Calculated properties

Q: What does transition-state theory on optB88-vdW//r²SCAN+rVV10 give for the reaction [C4H6O2]H* + RuO4 → [C4H6O2]ORuO2(OH)* at a full inhibitor layer of butanoic acid (bound by nPrCOOH + OH* → C4H7O2* + H2O; 3.4 per nm²) on non-crystalline SiO₂ with 4.1 surface OH groups per square nanometer (A = 1.45 nm², P = 10 Pa) (remark: not checked against measurements; one patch of a glass that a learned potential made; the slab has a lower form; with estimated vibrations)?
A: The Arrhenius activation energy of the reaction from the adsorbed state (250 °C) is 0.96 eV, the log10 of the rate constant of the reaction from the adsorbed state in s⁻¹ (250 °C) is 3.1, the log10 of the reverse rate constant in s⁻¹ (250 °C) is -2.5 and the log10 of the reaction probability per collision (250 °C) is -7.6.

Q: What does transition-state theory on r²SCAN+rVV10 give for the reaction [C5H7O2]* + Ru(C6H6)(chd) → [C5H7O2]Ru(C6H6)* + chd (Ru(C6H6)(chd) = (benzene)(1,3-cyclohexadiene)ruthenium) at a full inhibitor layer of acetylacetone (enol) (bound by Hacac + NH2* → C5H7O2* + NH3; 3.4 per nm²) on amorphous Si₃N₄ surface with 4.3 NH₂ nm⁻² and 4.3 NH nm⁻² (A = 1.16 nm², P = 10 Pa) (remark: not checked against measurements; from a constrained structure, not a true saddle; its edge-sharing tetrahedra may be unusually reactive; one patch of a glass that a learned potential made; the products lie above the transition state; the slab has a lower form; with estimated vibrations)?
A: The Arrhenius activation energy of the reaction from the adsorbed state (250 °C) is 2.76 eV, the log10 of the prefactor of the reaction from the adsorbed state in s⁻¹ (250 °C) is 13.3, the log10 of the rate constant of the reaction from the adsorbed state in s⁻¹ (250 °C) is -13.3 and the log10 of the reaction probability per collision (250 °C) is -28.9.

Q: What does transition-state theory on rev-vdW-DF2//r²SCAN+rVV10 give for the reaction HfCp(OMe)3 → C8H13HfO3* + H* (by C-H scission; HfCp(OMe)3 = (cyclopentadienyl)trimethoxohafnium) at a full inhibitor layer of butanethiol (bound by BuSH → C4H9S* + ½ H2; 5.7 per nm²), less one molecule per cell, on clean (0001) surface of ruthenium (A = 1.57 nm², P = 10 Pa) (remark: not checked against measurements; an unconfirmed saddle; with estimated vibrations)?
A: The Arrhenius activation energy of the reaction from the adsorbed state (250 °C) is 1.37 eV, the log10 of the rate constant of the reaction from the adsorbed state in s⁻¹ (250 °C) is -4.8, the log10 of the reverse rate constant in s⁻¹ (250 °C) is 6.4 and the log10 of the reaction probability per collision (250 °C) is -19.0.

Q: What does transition-state theory on r²SCAN+rVV10 give for the reaction O-H* + Hf(NO3)4 → O-Hf(NO3)3* + HNO3 on TiN(111) surface with a full O monolayer at bulk-continuation N sites, one in three O present as O-H (A = 0.93 nm², P = 10 Pa) (remark: this method missed its lab check on sticking probabilities; a lower path may exist; includes a rearrangement of the surface)?
A: The Arrhenius activation energy of the reaction from the adsorbed state (250 °C) is 1.31 eV, the log10 of the prefactor of the reaction from the adsorbed state in s⁻¹ (250 °C) is 13.7 and the log10 of the rate constant of the reaction from the adsorbed state in s⁻¹ (250 °C) is 1.2.